Calculated properties

Formula; Space group; Case; Theory; Remark; Result
bare Mo(110); -; "surface Mo atom (bonded to 10 Mo, and to C and Si of the adsorbate; 0.2 Å above the adsorbate-free surface's top heavy atom; one of 2 alike) beside reacted SiMe3F (split into C2H6FSi (on Mo) and CH3 (on Mo)), coverage 0.89 per nm²"; r2SCAN on r2SCAN+rVV10 geometries; other products may be lower; "atoms-in-molecules (AIM) charge on Mo in the ground state 0.27 e; QTAIM charge of Mo in the presence of the core hole, including the hole's charge -0.21 e; peak-to-peak variation of the initial-state molybdenum 3d5/2 shift among like atoms 0.06 eV"
bare Ge(100) p(2×2) surface with tilted dimers; -; "Mo atom (in MoO2; bonded to 2 O, and to 2 Ge of the surface) of the adsorbed product of the step MoO2Cl* → MoO2* + Cl* (earlier: MoO2Cl2 dissociates at its bond to Cl), coverage 0.78 per nm²"; r2SCAN on r2SCAN+rVV10 geometries; the product may have lower forms; atoms-in-molecules (AIM) charge on Mo in the ground state 1.50 e
Mo2C; Pbcn; ζ-Fe2N-type structure, axes a < c < b; r2SCAN; -; "Bader charge of Mo on the site beside 3 C 0.78 e; Bader charge of C on the site beside 6 Mo -1.56 e"
2H-molybdenum disulphide; -; V_S–Se_S center, 2H polytype, at the measured lattice, charge 0; r2SCAN; -; "atoms-in-molecules (AIM) charge of one molybdenum atom 1.9 Å from the defect's center 1.02 e; average net Bader charge of 2 sulfur atoms at a distance of 2.7 Å from the defect centre -0.65 e; Mo QTAIM charge (single atom, 2.9 Å from the defect centre, lower-valued of 2 site types there) 1.10 e; q_Bader(Mo) for one atom 2.9 Å from the defect center (higher of 2 distinct values at this distance) 1.19 e; atoms-in-molecules (AIM) charge of one sulfur atom 3.5 Å from the defect's center -0.62 e; atoms-in-molecules (AIM) charge of one sulfur atom 3.6 Å from the defect's center -0.65 e"
amorphous Al2O3 surface with OH at an areal density of 7.2 nm⁻²; -; Mo atom (bonded to 5 Cl, and to O of the surface) of intact adsorbed MoCl5, coverage 0.90 per nm²; r2SCAN on r2SCAN+rVV10 geometries; "one small patch, and a learned potential made the glass; the surface is metastable, as it has a lower form"; "atoms-in-molecules (AIM) charge on Mo in the ground state 2.15 e; local spin magnetic moment on Mo in the ground state 0.85 μB"
aminated monoclinic HfO2(001), with 3.8 bridging NH2 and 3.8 bridging OH per nm²; -; Mo atom (bonded to 2 O and 2 Cl, and to O of the surface) of intact adsorbed MoO2Cl2, coverage 0.95 per nm²; r2SCAN on r2SCAN+rVV10 geometries; "the surface is metastable, as it has a lower form; less sure, as electrons probably drifted into a level that the hole pulls down"; "QTAIM charge of Mo in the presence of the core hole, including the hole's charge 2.24 e; extra electrons in the adsorbate's Bader volumes with the core hole relative to the ground state (overestimate of charge transfer) 0.42"
molybdenum interstitial in amorphous As2Se3; -; charge +5, mean over cells' lowest sites; r2SCAN; "a learned potential made the glass; the guest binds to a flaw of the glass in some cells"; "Q_B(Mo) 1.19 e; net spin moment 1 μB"